DFT-PBE gives Ga8As7S [P-4m2] (far pair) (remark: doubtful: it includes the strain energy of another functional's geometry) an energy of the pair relative to the two isolated defects of 0.115 eV.
DFT-PBEsol predicts that the (11-20) surface of In2GaP2Sb [P3m1] (4.3 Å film) (remark: doubtful: it includes the strain energy of another functional's geometry) has a surface energy of 0.44 J/m2.
RPBE gives the (11-20) surface of Mg2CdZnS4 [P3m1] (10.1 Å film) a calculated smallest direct gap of 2.744 eV.
DFT-PBEsol predicts that the (11-20) surface of trigonal Cu2CaSrSb2 [P-3m1, #164] (film thickness 4.5 Å) has a CBM depth below vacuum of 2.93 eV.
RPBE predicts that ZrMoS4 [P-6m2] (remark: doubtful: it includes the strain energy of another functional's geometry) has a heat of formation of -0.92 eV atom⁻¹.
DFT (LDA) gives the (101) surface of KFe2As2 [I4/mmm] (7.2 Å film) a DOS near EF (about ±0.2 eV) of 0.942 states/eV per atom, a spin polarization near EF of -61.27 % and a maximum local spin moment of 2.026 Bohr magnetons.
EAM (force field) predicts that the (010) surface of orthorhombic MoW2 [Fmmm, #69] (film thickness 6.8 Å) has a surface energy of 2.43 J/m2.
WC gives the (001) surface of α-zirconium monosilicide [Pnma, #62] (film thickness 7.9 Å) a work function of 3.93 eV.
PET-OMAD-S+D3(BJ) (machine-learned potential) predicts that the (001) surface of rock-salt magnesium sulfide [Fm-3m, #225] (film thickness 5.2 Å) has a surface energy of 0.74 J/m2.
DFT-PBEsol gives the (010) surface of orthorhombic Zn5SSe3Te [Imm2, #44] (film thickness 8.0 Å) a mean nearest-neighbour distance of 2.385 Å, an extent of the slab's atomic coordinates along the surface normal of 6.911 Å and a closest atom–atom distance of 2.261 Å.
DFT-PBE predicts that the (11-20) surface of trigonal GeSi3C3Sn [P3m1, #156] (film thickness 6.8 Å) has a CBM depth below vacuum of 4.11 eV.
DFT-r2SCAN gives the neutral W vacancy (VW) in delta-tungsten mononitride (36-atom simulation cell) an average outward breathing displacement of the defect's nearest neighbours of 0.051 Å and a largest atomic shift in the host crystal of 0.157 Å.